Simulation summary

Within HSE06 (partly with r²SCAN force constants) + T-matrix and Boltzmann transport, Ge incorporated on the C sublattice (Ge_C) in 4H-CSi (4H, C(h) site, q = +1, 1 unpaired e⁻, no phonon–carrier scattering, defect density 1e20 cm⁻³, RTA at 300 K) (remark: the same calculation in r2SCAN missed its lab check on dopants that give free carriers; the defect's scattering is probably a little low; leaves out scattering by the defect's spin or reorientation; rough, as its electronic state depends on the k-points; the force constants are rough) is found to have a phonon frequency (below which 50% of the heat is carried) of 2.4 THz and a phonon mean free path (below which 50% of the heat is carried) of 1600 nm. Within HSE06 (partly with r²SCAN force constants) + T-matrix and Boltzmann transport, an interstitial Cu atom (Cu_i) in zinc-blende AsB (BTE-RTA, T = 300 K, q = +1, n_def = 1e20 cm⁻³, carrier-phonon scattering not included) (remark: the same calculation in r2SCAN missed its lab check on dopants that give free carriers) is found to have a phonon frequency (below which 50% of the heat is carried) of 3.5 THz and a phonon mean free path (below which 50% of the heat is carried) of 260 nm. Within PBEsol (partly with r²SCAN force constants) + T-matrix and Boltzmann transport, interstitial Zn in wurtzite AlN (space group P63mc) (neutral, 1e20 defects/cm³, 300 K, relaxation-time approximation) (remark: the same calculation in r2SCAN missed its lab check) is found to have a phonon frequency (below which 50% of the heat is carried) of 4.1 THz and a phonon mean free path (below which 50% of the heat is carried) of 100 nm. Within HSE06 (partly with r²SCAN force constants) + T-matrix and Boltzmann transport, Hf on Ga's site in ZnInGaO4 (space group R3m) (ordered model, charge +1, no free-carrier scattering, 1e20 defects/cm³, 300 K, relaxation-time approximation) (remark: the same calculation in r2SCAN missed its lab check on dopants that give free carriers; the defect's scattering is probably a little low; the real, disordered material conducts heat much less well) is found to have a phonon frequency (below which 50% of the heat is carried) of 1.6 THz and a phonon mean free path (below which 50% of the heat is carried) of 220 nm. La incorporated on the B sublattice (La_B) in BN (space group F-43m) (neutral defects, 1 × 10²⁰ cm⁻³, 300 K, RTA) was studied in PBEsol (partly with r²SCAN force constants) + T-matrix and Boltzmann transport (remark: the same calculation in r2SCAN missed its lab check; from a small supercell, whose images affect the defect strongly), where its phonon frequency (below which 50% of the heat is carried) equals 12 THz and its phonon mean free path (below which 50% of the heat is carried) equals 76 nm. An interstitial Li atom (Li_i) in α-Al2O3 (BTE-RTA, T = 300 K, q = +1, n_def = 1e20 cm⁻³, carrier-phonon scattering not included) was studied in PBEsol (partly with r²SCAN force constants) + T-matrix and Boltzmann transport (remark: the same calculation in r2SCAN missed its lab check on dopants that give free carriers; the defect's scattering is probably a little low), where its phonon frequency (below which 50% of the heat is carried) equals 4.6 THz and its phonon mean free path (below which 50% of the heat is carried) equals 54 nm. Within HSE06 (partly with r²SCAN force constants) + T-matrix and Boltzmann transport, As on N's site in wurtzite GaN (space group P63mc) (charge +1, 1 unpaired electron, no free-carrier scattering, 1e20 defects/cm³, 300 K, relaxation-time approximation) (remark: the same calculation in r2SCAN missed its lab check on dopants that give free carriers; the defect's scattering is probably a little low; leaves out scattering by the defect's spin or reorientation; rough, as its electronic state depends on the k-points) is found to have a phonon frequency (below which 50% of the heat is carried) of 1.9 THz and a phonon mean free path (below which 50% of the heat is carried) of 510 nm. An interstitial N atom (N_i) in diamond cubic Si (neutral charge state, 1 unpaired electron, defect concentration 1 × 10²⁰ cm⁻³, T = 300 K, RTA) was studied in r²SCAN + T-matrix and Boltzmann transport (remark: this method missed its lab check; leaves out scattering by the defect's spin or reorientation), where its phonon frequency (below which 50% of the heat is carried) equals 1.7 THz and its phonon mean free path (below which 50% of the heat is carried) equals 1600 nm. In incorporated on the Ga sublattice (In_Ga) in monoclinic Ga2O3 (octahedral Ga position, charge q = 0, defect density 1e20 cm⁻³, BTE-RTA at 300 K) was studied in r²SCAN + T-matrix and Boltzmann transport (remark: this method missed its lab check), where its phonon frequency (below which 50% of the heat is carried) equals 2.2 THz and its phonon mean free path (below which 50% of the heat is carried) equals 81 nm. Within r²SCAN + T-matrix and Boltzmann transport, the O vacancy in monoclinic HfO2 (single-mode relaxation-time approximation at 300 K, 1×10²⁰ defects per cm³ of charge +2 on 3-coordinated O sites, excluding scattering by free carriers) (remark: this method missed its lab check on dopants that give free carriers; the defect's scattering is probably a little low; the host's anharmonic force constants fit less well than usual; a lower structure may have been missed; this charge state may not be the stable one) is found to have a phonon frequency (below which 50% of the heat is carried) of 2.1 THz and a phonon mean free path (below which 50% of the heat is carried) of 38 nm. An interstitial Fe atom (Fe_i) in cubic diamond (C) (BTE-RTA, T = 300 K, q = -2, n_def = 1e20 cm⁻³, carrier-phonon scattering not included) was studied in HSE06 (partly with r²SCAN force constants) + T-matrix and Boltzmann transport (remark: the same calculation in r2SCAN missed its lab check on dopants that give free carriers; from a small supercell, whose images affect the defect strongly), where its phonon frequency (below which 50% of the heat is carried) equals 3.7 THz and its phonon mean free path (below which 50% of the heat is carried) equals 2300 nm. Cr on Ge's site in diamond-cubic Ge (space group Fd-3m) (charge -1, 3 unpaired electrons, no free-carrier scattering, 1e20 defects/cm³, 300 K, relaxation-time approximation) was studied in HSE06 (partly with r²SCAN force constants) + T-matrix and Boltzmann transport (remark: the same calculation in r2SCAN missed its lab check on dopants that give free carriers; leaves out scattering by the defect's spin or reorientation; from a small supercell, whose images affect the defect strongly), where its phonon frequency (below which 50% of the heat is carried) equals 2.8 THz and its phonon mean free path (below which 50% of the heat is carried) equals 60 nm.